Formula; Space group; Theory; Cell volume per atom [Å³ per atom]
Zr₄Si₂CN; #164; PET-MAD-S 1.6 (machine-learned potential); 16